Simulation summary

Formula & Space group & Case & Method & ⁷Li principal hyperfine coupling constant of smallest magnitude [MHz] & Intermediate-magnitude principal value of the ⁷Li hyperfine tensor [MHz] & Largest-magnitude principal value of the ⁷Li hyperfine tensor [MHz] \\
\hline
wurtzite GaN & P6$_3$mc, #186 & complex of Ga-site Li and N-site P, charge -1, spin 1/2, about C3v symmetry, nucleus: Li with 3 N at 1.95 to 1.96 Å, 1 P at 2.37 Å and 3 Ga at 2.69 Å, part of the defect, 2.37 Å from the atom with the most spin & HSE06 & -0.11 & -7.20 & -7.20 \\